Pd₅SnSe₂, neutral selenium vacancy (V_Se) in a sheet, 32-atom simulation cell by HSE => work function 5.23 eV
Sc₃Ru₂Al(101) surface (P4/mmm), 6.1-Å-thick slab by GGA-PBEsol => work function 3.67 eV
La2CuZnSi2 (P-6m2), (11-20) surface, 6.2 Å film by GGA-PBEsol => work function 3.68 eV
Ag₃CuAl₂(110) surface (P4mm), 10.7-Å-thick slab by HSE => work function 4.42 eV